Simulation summary

When Pt incorporated on the Cu sublattice (PtCu) in CsCu3O2 in #164 (16.7% Pt) is calculated with r2SCAN, the lattice parameter a is 5.123 Å, the lattice parameter c is 5.636 Å, the average bond length at the dopant site (2 nearest neighbors) is 2.020 Å and the relative change in volume per atom is 1.224 %.

We ran HSE06 on neutral antisite Sn on the Fe sublattice (SnFe) in MgFeSn2O6 in #146 (40-atom cell) and found that its DOS within ~0.4 eV of EF is 0.000 states/eV per atom, its net spin magnetisation per cell is 12 Bohr magnetons and its largest local magnetic moment (spin contribution) is 3.558 Bohr magnetons.

We ran r2SCAN-L on LaRuIn5 in #123 and found that its DOS within ~0.4 eV of EF is 0.442 states/eV per atom.

We ran r2SCAN+rVV10 on the (10-11) facet of Fe2CoNi2 in #166 (8.6 Å film) and found that its total magnetic moment per atom is 1.8 μB per atom.